When the (001) surface of CePtZn (Pnma) (ending in Ce over Pt) is calculated with r2SCAN, the surface energy σ is 1.29 J/m².
When the Y11Sn10(0 0 1) surface (I4/mmm) (top layer Y4Sn8, then 4 Y and, on the other side, top layer 4 Y, then Sn) is calculated with r2SCAN, the average surface energy of the two slab faces is 0.97 J/m² and the tensile surface stress averaged over both faces and all in-plane directions is 0.6 N/m.
We ran r2SCAN+rVV10 with HSE06 band edges on a tellurium vacancy in CdZnTe2 (Cm) (site 2a at 0.31 0 0.32, in the growth that favours it most) (remark: further charges may be stable) and found that its ΔHf (EF = E_VBM + Eg/2) is 1.96 eV.
We ran r2SCAN on a neutral Ni vacancy in Ni3AuSi6 (R-3m) (site 6c at 0 0 0.42, Ni-rich) and found that its defect formation energy without geometry optimisation is 2.79 eV and its net moment change is 0.0 μ_B.